Calculated properties

crystal & space group & system & functional & remark & result \\
\hline
3R-molybdenum disulphide & R3m, no. 160 & Ru interstitial defect, chemical potentials referenced to the elemental phases & hybrid DFT (HSE06) & a lower state may be missing; a hybrid suits this metal reservoir poorly; not checked against measurements & defect formation energy with EF halfway between the VBM and CBM 2.29 eV; favoured charge state with the Fermi energy at the middle of the band gap 0.00 e; formation energy in the +2 charge state with the Fermi level at the valence band maximum 1.19 eV; formation energy in the +1 charge state with the Fermi level at the valence band maximum 1.64 eV; formation energy in the 0 charge state with the Fermi level at the valence band maximum 2.29 eV; formation energy in the -1 charge state with the Fermi level at the valence band maximum 3.42 eV \\
amorphous InGaZnO4 & - & O atom (neighbours Ga at 1.91 Å (which has 4 O), In at 2.21 Å (4 O), In at 2.33 Å (6 O), In at 2.42 Å (6 O); 1.95 Å from the defect) at an O vacancy (charge +2; the missing O was bonded to 3 In and 1 Zn; nearest metals In at 2.2 Å, Zn at 2.3 Å, In at 2.4 Å, In at 2.6 Å and Ga at 3.1 Å) & HSE06 on r2SCAN geometries & such values missed their lab check; a learned potential made the glass; the sign means little, as η is near 1 & C_Q(¹⁷O) -1.64 MHz; quadrupole asymmetry parameter η 0.80 \\
K2Hg7 & P-3m1, no. 164 & r²SCAN geometry & r2SCAN + Boltzmann transport with a constant mean free path & this method missed its lab check; the bands' parts of the mean Hall coefficient nearly cancel, so unequal scattering could change even its sign & apparent charge-carrier density from the modulus of the mean Hall constant at 295 K 10.0 ×10²² cm⁻³; Hall mobility at 295 K divided by the mean free path in nm 0.256 cm²/Vs \\
the reaction SiHF3* → SiHF2* + F* on Si-terminated IrSi(011) (axes b < a < c) & - & - & r2SCAN+rVV10//rev-vdW-DF2 & the same calculation in rev-vdW-DF2 missed its lab check; the path may rise further; only an estimate, as no saddle converged; further bonds break past the saddle & activation energy from the adsorbed reactant 0.05 eV; apparent activation barrier, referenced to the gas-phase reactant -0.27 eV \\